Computed values

| Compound | Functional | Remark | Nb-F distance (broken bond, in the product) [Å] | Nb-F Mayer bond order (broken bond, in the product) | Nb-Ge distance (new bond in the product) [Å] | Nb-Ge Mayer bond order (new bond in the product) | Ge-F distance (new bond in the product) [Å] | Ge-F Mayer bond order (new bond in the product) |
|---|---|---|---|---|---|---|---|---|
| the gas-phase insertion NbF5 + GeH2 → Nb(GeH2F)F4 | ωB97X-D3(BJ) | the bond is only partly broken in the product | 2.22 | 0.30 | 2.59 | 0.89 | 1.88 | 0.57 |